Computed values

According to HSE06, K5H4Cl [Immm] has a theoretical E_gap of 4.7 eV.